Computed values

rhombohedral C1 S2 Sc4 (R-3m)
functional: r2SCAN+rVV10
area-weighted mean surface energy from the Wulff construction: 1.12 J m⁻²
flatness of the equilibrium crystal shape: 1.035
degree of elongation of the equilibrium particle shape: 1
sphericity (Wulff construction): 0.85
formation energy E_f of 5 nm NPs: -1.314 eV atom⁻¹

orthorhombic Ir3 Zn1 (Imm2)
functional: GGA-PBEsol
area-weighted mean surface energy from the Wulff construction: 2.48 J m⁻²
Wulff area fraction of the main facet family: 26 %
flatness of the equilibrium crystal shape: 1.06
degree of elongation of the equilibrium particle shape: 1
sphericity (Wulff construction): 0.94
formation energy E_f of 5 nm NPs: 0.189 eV atom⁻¹